{"compound": "Co₂Al₂Ge", "space_group": "P-3m1, trigonal", "method": "HSE", "remark": "without LO-TO splitting", "highest phonon wavenumber at q = 0 (without LO–TO splitting) [cm-1]": 382}
{"compound": "Mo₂W₅", "space_group": "R-3m, rhombohedral", "system": "at the lattice parameters of Ti₂W₅", "method": "HISS", "calculated band gap [eV]": 0.0}